DFT results

At the r2SCAN on r2SCAN+rVV10 geometries level, an N atom (in a molecule with no bond to the surface; bonded to H and 2 Si) of intact adsorbed SiMe3(NHSiMe3) on pristine MgO (100) facet (areal coverage of 0.71 per square nanometer) shows an atoms-in-molecules (AIM) charge on N in the ground state of -1.99 e, a Q_Bader of N (final state, incl. core-hole charge) of -1.56 e and an adsorbate's uptake of Bader electrons in response to core ionisation (overstates the charge transfer) of 0.08.
According to r2SCAN+rVV10, a 6-layer WSe2 slab with layer registry AbA BcB CaC AbA CaC AbA, anions in capitals (site order: bottom to top, uppercase = anion) has a vdW gap d_vdW between layers 1 and 2 from the bottom (atomic plane to atomic plane) of 3.276 Å, a vdW gap d_vdW between layers 2 and 3 from the bottom (atomic plane to atomic plane) of 3.267 Å, a vdW gap d_vdW between layers 3 and 4 from the bottom (atomic plane to atomic plane) of 3.266 Å, a vdW gap d_vdW between layers 4 and 5 from the bottom (atomic plane to atomic plane) of 3.267 Å and a vdW gap d_vdW between layers 5 and 6 from the bottom (atomic plane to atomic plane) of 3.276 Å.
At the PBEsol ΔSCF on r2SCAN geometries level, the B_C-Mg_C associate in C (space group Fd-3m, cubic) (charge -1, atom: C with 1 B at 1.52 Å, 3 C at 1.54 to 1.57 Å and 1 Mg at 2.40 Å, 1.5 Å from the defect) (remark: such values missed their lab check; one k-point can split like atoms by about 0.3 eV) shows a change in carbon 1s binding energy from its perfect-crystal value of -0.98 eV.
At the r2SCAN+rVV10 level, ZrO2 + 12.5 at.% Sc (cation basis), orthorhombic Pbca, antipolar, with 3.12% of O sites empty to balance the dopant charge (epitaxially strained to the (001) plane of the polar phase at +2% biaxial strain, in its own lowest-energy orientation, single Zr28Sc4O62 SQS) shows a cell volume normalised by the number of cation sites of 34.28 Å^3 and an average in-plane stress (positive = tensile, negative = compressive) of 5.7 GPa.